DFT results

crystal	space group	functional	result
LaNiO2(O2)	P-1	r2SCAN+U	elastic modulus c45 -21.0 GPa; elastic modulus c46 5.6 GPa; elastic modulus c56 -7.7 GPa
Pd12AlBi3	P4/mmm	r²SCAN	volume-normalized absorption cross section of a small nanosphere in water (400–700 nm) 12 μm²/μm³; volume-normalized absorption cross section of a small nanosphere in water (700–1350 nm) 3.3 μm²/μm³